r²SCAN gives cubic ZrRu2Sn [Fm-3m, no. 225] a Voigt-Reuss-Hill Poisson ratio ν_VRH of 0.269, a polycrystalline P-wave velocity of 5.943 km/s, a vt (polycrystal) of 3.342 km/s and a θD from elastic constants of 433.2 K. PBEsol predicts that tetragonal Ba2AuIn7 [P-4m2, no. 115] has a calculated band gap of 0.00 eV. r2SCAN+rVV10 gives trigonal Co3AgAl4 [P3m1, no. 156] (at the lattice parameters of Co3CuAl4) an elastic modulus C13 of 104.5 GPa, an elastic modulus C33 of 266.8 GPa, an elastic modulus C44 of 55.93 GPa, a largest local magnetic moment (spin contribution) of 1.801 Bohr magnetons and a Voigt-Reuss-Hill Poisson ratio ν_VRH of 0.341. PBEsol predicts that monoclinic HfWV2C4 [C2/m, no. 12] has a compression modulus of 307 GPa.